DFT results

Within r²SCAN+rVV10, amorphous Na2O/P2O5-doped SiO2 (16.5 mol% Na2O and 5.5 mol% P2O5) (remark: a learned potential made the glass) is found to have a harmonic heat capacity (100 K) of 0.323 J/(g K), a harmonic heat capacity (150 K) of 0.476 J/(g K), a harmonic heat capacity (200 K) of 0.599 J/(g K), a harmonic heat capacity (250 K) of 0.699 J/(g K), a harmonic heat capacity (300 K) of 0.783 J/(g K) and a harmonic heat capacity (400 K) of 0.909 J/(g K).